DFT results

compound & space group & functional & result \\
\hline
AgGaTe₂ (silver gallium telluride) & No. 122 & the study of doping limits (r2SCAN+rVV10, against HSE06's band edges) & n-type pinning energy below the CBM 0.52 eV; E_pin(p-type) − E_VBM -0.29 eV \\
Ge₃SeTe₂ & No. 164 & the study of doping limits (r2SCAN+rVV10, against HSE06's band edges) & n-type pinning energy below the CBM 0.508 eV; E_pin(p-type) − E_VBM -0.78 eV \\
BaSr2O3 & P-3m1 & the study of doping limits (r2SCAN, against HSE06's band edges) & n-type pinning energy below the CBM -0.11 eV; E_pin(p-type) − E_VBM 0.45 eV \\
Al2Se3 & Cc & the study of doping limits (r2SCAN, against HSE06's band edges) & n-type pinning energy below the CBM 0.06 eV; E_pin(p-type) − E_VBM 0.02 eV; larger of the doping-limit offsets EC − E_lim(n) and E_lim(p) − EV 0.06 eV \\
InNOZn & No. 29 & the study of doping limits (r2SCAN, against HSE06's band edges) & n-type pinning energy below the CBM -1.09 eV; E_pin(p-type) − E_VBM 1.41 eV \\
Ca6SiO8 & Fm-3m & the study of doping limits (r2SCAN, against HSE06's band edges) & n-type pinning energy below the CBM -0.27 eV; E_pin(p-type) − E_VBM 1.72 eV \\
Al₂GeS & No. 33 & the study of doping limits (r2SCAN, against HSE06's band edges) & n-type pinning energy below the CBM 0.473 eV \\
double perovskite tricalcium tungstate & - & the study of doping limits (r2SCAN, against HSE06's band edges) & n-type pinning energy below the CBM 0.27 eV; E_pin(p-type) − E_VBM 1.59 eV \\
AgCuMgSnTe₄ & No. 82 & the study of doping limits (r2SCAN+rVV10, against HSE06's band edges) & n-type pinning energy below the CBM 0.38 eV; E_pin(p-type) − E_VBM 0.05 eV \\
AsMgPSn & No. 24 & the study of doping limits (r2SCAN, against HSE06's band edges) & n-type pinning energy below the CBM -0.07 eV; E_pin(p-type) − E_VBM 0.55 eV \\
AlGeO₃ & No. 162 & the study of doping limits (r2SCAN, against HSE06's band edges) & n-type pinning energy below the CBM 0.888 eV; E_pin(p-type) − E_VBM 2.06 eV \\
AgAuS₂ & No. 12 & the study of doping limits (r2SCAN, against HSE06's band edges) & n-type pinning energy below the CBM -0.74 eV; E_pin(p-type) − E_VBM -0.15 eV \\
Ga₂GeMgN₄ & No. 121 & the study of doping limits (r2SCAN+rVV10, against HSE06's band edges) & n-type pinning energy below the CBM 0.66 eV; E_pin(p-type) − E_VBM 1.70 eV \\
GaSb(BO3)2 & C2 & the study of doping limits (r2SCAN, against HSE06's band edges) & n-type pinning energy below the CBM 1.20 eV \\
Rb₂CO₃ (rubidium carbonate) & No. 14 & the study of doping limits (r2SCAN, against HSE06's band edges) & n-type pinning energy below the CBM 0.51 eV \\
CdCu₂SSe₃Sn & No. 8 & the study of doping limits (r2SCAN, against HSE06's band edges) & n-type pinning energy below the CBM 0.05 eV; E_pin(p-type) − E_VBM 0.13 eV \\
Ga₁₁NO₁₅ & No. 1 & the study of doping limits (r2SCAN, against HSE06's band edges) & n-type pinning energy below the CBM -0.03 eV; E_pin(p-type) − E_VBM 3.23 eV \\
ordered Mg₀.₂Hg₀.₈Te & No. 119 & the study of doping limits (r2SCAN+rVV10, against HSE06's band edges) & n-type pinning energy below the CBM -0.42 eV; E_pin(p-type) − E_VBM -0.12 eV; min(n-type doping limit below CBM, p-type doping limit above VBM) -0.42 eV \\
K₃SiTe₃ & No. 12 & the study of doping limits (r2SCAN+rVV10, against HSE06's band edges) & n-type pinning energy below the CBM 0.56 eV \\
Ge₃Se₂Te & No. 156 & the study of doping limits (r2SCAN+rVV10, against HSE06's band edges) & n-type pinning energy below the CBM 0.59 eV; E_pin(p-type) − E_VBM -0.50 eV; min(n-type doping limit below CBM, p-type doping limit above VBM) -0.50 eV \\
AlCu₂InS₂Se₂ & No. 1 & the study of doping limits (r2SCAN, against HSE06's band edges) & n-type pinning energy below the CBM 0.42 eV; E_pin(p-type) − E_VBM -0.17 eV \\
Cu₂GeMgSe₄ & No. 121 & the study of doping limits (r2SCAN, against HSE06's band edges) & n-type pinning energy below the CBM 0.47 eV; E_pin(p-type) − E_VBM 0.12 eV \\
Ba₄P₄Ti & No. 218 & the study of doping limits (r2SCAN, against HSE06's band edges) & n-type pinning energy below the CBM -0.08 eV; E_pin(p-type) − E_VBM 0.22 eV; min(n-type doping limit below CBM, p-type doping limit above VBM) -0.08 eV \\
O₃RaTi & No. 160 & the study of doping limits (r2SCAN, against HSE06's band edges) & n-type pinning energy below the CBM -0.05 eV; E_pin(p-type) − E_VBM 1.22 eV \\
CuIn3P2Te2 & P-4m2 & the study of doping limits (r2SCAN+rVV10, against HSE06's band edges) & n-type pinning energy below the CBM 0.10 eV; E_pin(p-type) − E_VBM 0.06 eV; min(n-type doping limit below CBM, p-type doping limit above VBM) 0.06 eV \\
Al₂P₄Sr₃ & No. 15 & the study of doping limits (r2SCAN+rVV10, against HSE06's band edges) & n-type pinning energy below the CBM -0.28 eV; E_pin(p-type) − E_VBM -0.19 eV \\
Ga₂SnTe & No. 122 & the study of doping limits (r2SCAN+rVV10, against HSE06's band edges) & n-type pinning energy below the CBM 0.168 eV; E_pin(p-type) − E_VBM -0.16 eV \\
K2ZnSnSe4 & I-42m & the study of doping limits (r2SCAN, against HSE06's band edges) & n-type pinning energy below the CBM 1.17 eV \\
As₂Ge₂Se₅ & No. 164 & the study of doping limits (r2SCAN+rVV10, against HSE06's band edges) & n-type pinning energy below the CBM 1.13 eV; E_pin(p-type) − E_VBM 0.20 eV; min(n-type doping limit below CBM, p-type doping limit above VBM) 0.20 eV \\
SiSe & Cmc21 & the study of doping limits (r2SCAN+rVV10, against HSE06's band edges) & n-type pinning energy below the CBM -0.31 eV; E_pin(p-type) − E_VBM -1.34 eV; min(n-type doping limit below CBM, p-type doping limit above VBM) -1.34 eV \\
ordered PbSe₀.₅S₀.₅ & No. 166 & the study of doping limits (r2SCAN+rVV10, against HSE06's band edges) & n-type pinning energy below the CBM -0.24 eV; E_pin(p-type) − E_VBM -0.51 eV \\
AlCdCuS₃ & No. 8 & the study of doping limits (r2SCAN, against HSE06's band edges) & n-type pinning energy below the CBM 0.53 eV; E_pin(p-type) − E_VBM -0.06 eV; min(n-type doping limit below CBM, p-type doping limit above VBM) -0.06 eV \\